Calculated properties

rutile TiO2 with 2 Sc for Ti and 1 O vacancy in 8 formula units, lowest arrangement found, (101) film clamped to the lattice of SnO2, space group P1 by LDA (remark: not checked against measurements; the film keeps a shear from its dopants' order) → film in-plane strain set through the basal cell parameter (positive in tension) 2.80 %, in-plane strain εc imposed through lattice constant c (tensile > 0) 5.59 %